Within DFT (PBEsol), C diffusion along the coincidence interface of Cu(111) with Ta-terminated WC-type TaN(0001) (coincidence-site match of 4:3 surface cells, θ = 30°, TaN strain -0.6%, -0.6%) (remark: the same calculation in r2SCAN missed its lab check; an idealized interface; some host atoms leave their sites in the lowest form) is found to have an energy of the C interstitial relative to the lowest-energy C configuration there of 0.00 eV.